Computed values

* TiZnN2 [Pna2_1]: PBE volume 12.2 Å³/atom
* Fe2Mn2Se5 [P1]: r2SCAN volume 25.6 Å³/atom
* BiLuF6 [Fm-3m]: HSE06 calculated band gap 6.78 eV
* ordered Hg0.5Zn0.5F2 [Cmmm]: HSE06 calculated band gap 3.41 eV
* TiRb2Sb2S6 [P-1]: r²SCAN+rVV10 formation energy -1.02 eV/atom
* AgNbSe2 [P63mc]: r²SCAN+D4 (remark: the crystal is unstable) energy to give off solid Se 0.16 eV per atom
* LuOBr [P4/nmm]: vdW-DF3-opt2 formation energy -2.97 eV/atom
* K2Ni3Te4 [R-3m]: HSE06 calculated band gap 1.14 eV
* Rb2BeTe2 [Ibam]: r2SCAN magnetic moment 0.00 μB/atom
* CrRb2GeCl6 [I4/mmm]: r²SCAN+U+rVV10 density 3.19 g/cm³, energy above competing phases 82 meV/atom
* rhombohedral CuLaO3: r2SCAN shear modulus 69 GPa, Young's modulus 184 GPa
* CdRh4SbAs2 [P4/mmm]: PBE density 9.18 g/cm³, energy above competing phases 84 meV/atom, cohesive energy 4.36 eV/atom, states at Fermi level 0.50 per eV per atom